Simulation summary

Formula; Space group; Case; Functional; Result; lab value
ErYGaCd; F-43m; -; PBEsol; "average DOS within approximately ±0.2 eV of the Fermi level 1.889 states/eV per atom; ⟨vF⟩ 1.373 10⁵ m/s; spin polarization near the Fermi level -63.47 %; maximum atom-resolved spin moment 2.450 Bohr magnetons"; -
modified-fluorite RuO2; -; -; r2SCAN; "average DOS within approximately ±0.4 eV of the Fermi level 0.465 states/eV per atom; shear modulus (VRH average) 165.4 GPa; Young's modulus E in the Hill approximation 421.6 GPa; stiffness matrix element C11 509.0 GPa; stiffness matrix element C12 213.3 GPa; stiffness matrix element C44 178.2 GPa"; C44 = 144 GPa (cubic Pa-3, Brillouin scattering)
Mn2FePd9; P4/mmm; on the lattice of Mn2FeNi9; PBEsol; "average DOS within approximately ±0.4 eV of the Fermi level 0.841 states/eV per atom; spin polarization near the Fermi level 12.31 %; maximum atom-resolved spin moment 3.329 Bohr magnetons"; -
MnPtNi6; Pmm2; on the lattice of MnCoNi6; LDA; magnetic moment 0.81 μ_B/atom; -
L12 AuAg3; Pm-3m; -; PBEsol; "ρ_calc 12.95 g/cm³; average nearest-neighbor distance 2.868 Å; lattice parameter a 4.057 Å; average distance from the Ag site to its 12 nearest neighbors 2.868 Å"; -
ordered NiGe0.25Si0.75; Pm; -0.8% uniaxial strain along [001]; PBE; "d_max from Si to its first coordination shell 2.758 Å; mean lateral strain ε_lat 0.253 %"; -
Fe2PdNi; Pmm2; -; EAM (force field); "shear modulus (VRH average) 41.99 GPa; Young's modulus E in the Hill approximation 114.8 GPa; VRH Poisson's ratio 0.367; aggregate compressional wave velocity VP 4.672 km s⁻¹; polycrystalline transverse sound velocity 2.139 km s⁻¹; elastic Debye temperature θD 309.0 K"; -
Sn3PtSe8; P-3m1; -; rVV10; formation energy from the elements -0.31 eV/atom; -
ScCl3; R-3; on the lattice of FeCl3; HSEsol; calculated smallest valence-to-conduction band gap at the same k-point 4.996 eV; -
IrNi2Cu2Al5; Cm; +2% biaxial strain in the (001) plane; PET-OMat-S (machine-learned potential); "E(ε) − E(0) 8.374 meV per atom; average in-plane normal stress (+ tensile, − compressive) 4.720 GPa"; -
BiSb5Te6; P3m1; +1% uniaxial strain along [11-20]; PET-OMAD-S+D3(BJ) (machine-learned potential); mean atomic volume 29.7 Å^3/atom; -
TaW5N6; Pm; +1.6% biaxial strain in the (001) plane; r2SCAN; mean atomic volume 10.5 Å^3/atom; -